DFT results

PBEsol run on α-cristobalite SiO2(101) with 4.9 single silanols per nm², band of the Hf-O stretch of O bonded to Al and Hf (mixed with the Al-O stretch of O bonded to Al and Hf; one mode per cell) at the reacting site after the step Al-O-H* + HfCl4 → Al-O-HfCl3* + HCl (earlier: AlMe3 monomer binds at O-H and loses Me as CH4, then H2O replaces the grafted group's Me with OH, releasing CH4 (twice)), 1.6 nm² cell (remark: not checked against measurements; the product may have lower forms; rough, from few k-points) finished: infrared intensity (per cell, summed over both in-plane directions) = 650 km/mol